Simulation summary

PET-OMat-S (machine-learned potential) run on HfTi5N6 [P2/m], -1.2% biaxial strain in the (001) plane finished: elastic strain energy = 4.264 meV/atom, average in-plane stress (σ_xx + σ_yy)/2 (tensile > 0) = -5.762 GPa
rigid-ion Morse (force field) run on ZnMgO₂ [I-42d], +1% (100) biaxial strain, out-of-plane dimension fixed finished: elastic strain energy = 2.019 meV/atom, average in-plane stress (σ_xx + σ_yy)/2 (tensile > 0) = 2.659 GPa
PET-OMAD-S+D3(BJ) (machine-learned potential) run on Te-I, +3.6% equibiaxial strain in (0001) (remark: doubtful: it relaxed to a cell whose proportions differ from the given one's by over 8%) finished: elastic strain energy = -0.539 meV/atom, average in-plane stress (σ_xx + σ_yy)/2 (tensile > 0) = -0.171 GPa
DFT-PBE run on BiSbS₃, two-dimensional structure, biaxial in-plane strain ε = -1.6% finished: elastic strain energy = 4.487 meV/atom, avg. in-plane σ_2D (tension > 0) = -1.619 N/m
DFT (LDA) run on B2NP [R3m], -1% biaxial strain in the (0001) plane finished: elastic strain energy = 3.060 meV/atom, average in-plane stress (σ_xx + σ_yy)/2 (tensile > 0) = -5.401 GPa
DFT-PBEsol run on hexagonal La₂O₃, -3% equibiaxial strain in (11-20) finished: elastic strain energy = 14.76 meV/atom, average in-plane stress (σ_xx + σ_yy)/2 (tensile > 0) = -4.909 GPa
PET-MAD-S 1.6 (machine-learned potential) run on SnZrS₂Se₂, two-dimensional structure, biaxial in-plane strain ε = -1.5% finished: elastic strain energy = 4.719 meV/atom, avg. in-plane σ_2D (tension > 0) = -1.265 N/m
r2SCAN+D3(BJ) run on alpha-SnO [P4/nmm], -2% equibiaxial strain in (001) (remark: doubtful) finished: elastic strain energy = 9.121 meV/atom
DFT-PBE run on Hf₇Sr₂O₁₆ [R-3], -1.5% equibiaxial strain in (0001) finished: elastic strain energy = 6.527 meV/atom, average in-plane stress (σ_xx + σ_yy)/2 (tensile > 0) = -5.346 GPa
PET-MAD-S 1.6 (machine-learned potential) run on AlYO₃ [R-3c], -1% equibiaxial strain in (0001) finished: elastic strain energy = 3.296 meV/atom, average in-plane stress (σ_xx + σ_yy)/2 (tensile > 0) = -5.207 GPa
DFT-PBE run on Zn2SSe [P3m1], +1% uniaxial strain along [11-20] finished: elastic strain energy = 0.480 meV/atom, σ_uniaxial (tensile > 0) = 0.771 GPa
PET-MAD-S 1.6 (machine-learned potential) run on PtMg₂O₄ [Imma], uniaxial [001] strain of -1.5% finished: elastic strain energy = 0.730 meV/atom, σ_uniaxial (tensile > 0) = -1.343 GPa